Compound & System & Theory & Remark & Result \\
\hline
a-InZnO (In:Zn = 2:1) & O atom (of a hydroxyl; neighbours Zn at 2.03 Å (which has 4 O), In at 2.17 Å (6 O), In at 2.40 Å (6 O); H at 1.000 Å; 1.0 Å from the defect) at two interstitial H from a split H2 (charge 0; as one H on metal and a hydroxyl; the metals nearest to either H are Zn at 1.6 Å, Zn at 2.4 Å, In at 2.5 Å, Zn at 2.6 Å and In at 2.7 Å) & LAK ΔSCF on r²SCAN geometries & a learned potential made the glass & E_B(O 1s) − ⟨E_B(O 1s, defect-free film)⟩ 1.86 eV \\
C-type yttrium sesquioxide & defect pair of Si on the Y site and the O vacancy, charge +3, on the Y site with 6 O at 2.25 to 2.33 Å, atom: O with 1 Si at 1.67 Å and 3 Y at 2.37 to 2.94 Å, 1.7 Å from the defect & PBEsol ΔSCF on r²SCAN geometries & such values missed their lab check & binding-energy shift of the O 1s photoemission peak from its position in the defect-free material 1.61 eV \\
Si0.5Ge0.5(100)-(2×1), with one Cl on each dimer atom & O atom (bonded to 2 Si of the surface) of adsorbed atomic O, coverage 0.82 per nm² & r²SCAN ΔSCF on r²SCAN+rVV10 geometries & not checked against measurements; one random arrangement of the alloy; a bond of the surface opens & O 1s binding energy shift relative to O bonded to 2 H in gas-phase H2O -2.73 eV; initial-state part of BE(O 1s) − BE(1s of O bonded to 2 H in H2O gas) 1.59 eV; electronic relaxation part of the oxygen 1s XPS shift, referenced to O attached to 2 H in H2O vapour -4.32 eV \\
amorphous SiO2 capped with amorphous Hf0.5Zr0.5O2 & O atom (bonded to 1 Si at 1.65 Å and 2 Hf at 2.09 to 2.58 Å; 3.5 Å from the defect's centre; 0.9 Å into the amorphous SiO2 from the interface) at interstitial H (charge +1; 2.0 Å into the amorphous SiO2 from the interface) in a stack & HSE06 ΔSCF & atoms' shifts narrowly missed their lab check; one small model of the interface; includes this model's interface dipole; not converged with the cell's size & ΔE_B(O 1s) referenced to the average line position inside the a-Hf0.5Zr0.5O2 layer without the defect 1.22 eV \\
hydroxylated (0001) surface of wurtzite ZnO with 5.6 bridging OH groups per nm² & O atom (bonded to C; 3.7 Å above the adsorbate-free surface's top heavy atom; one of 3 alike) of intact adsorbed Mo(CO)6, coverage 0.92 per nm² & PBEsol ΔSCF on r²SCAN+rVV10 geometries & not checked against measurements; the slab has an unscreened polarization field; a bond of the surface opens & core-level O 1s binding-energy shift relative to O bonded to C in gaseous hexacarbonylmolybdenum -3.52 eV \\
m-phase HfO2(001) on an amorphous SiO2 layer & O atom (bonded to 2 Si at 1.62 to 1.65 Å with an angle of 119°; 5.2 Å from the defect's centre; 1.2 Å into the amorphous SiO2 from the interface) at an O vacancy (charge -2; 2.5 Å into the monoclinic HfO2 from the interface) in a stack & HSE06 ΔSCF & atoms' shifts narrowly missed their lab check; one small model of the interface & O 1s CLS vs. the same atom with the defect absent -0.47 eV \\
amorphous InGaZn4O7 capped with amorphous Al2O3 & O atom (bonded to 3 Al at 1.76 to 1.84 Å; 2.2 Å from the defect's centre; 3.6 Å into the amorphous Al2O3 from the interface) at an O vacancy (charge 0; 5.1 Å into the amorphous Al2O3 from the interface) in a stack & PBEsol ΔSCF on HSE06 geometries & atoms' shifts narrowly missed their lab check; one small model of the interface & ΔE_B(O 1s) referenced to the average line position inside the a-Al2O3 layer without the defect 0.23 eV; initial-state component of the O 1s binding-energy shift, referenced to the average peak position inside the pristine a-Al2O3 0.55 eV; final-state contribution to the O 1s core-level shift relative to the mean line inside defect-free amorphous Al2O3 -0.32 eV \\
adsorbate-free Cu(111) & O atom (bonded to H and Si, and to Cu of the surface) of intact adsorbed SiMe3(OH), coverage 1.14 per nm² & RPBE ΔSCF on r²SCAN+rVV10 geometries & not checked against measurements & core-level O 1s binding-energy shift (relative to O bonded to H and Si in gaseous SiMe3(OH), after adding the adsorbate-free surface's work function) -1.09 eV \\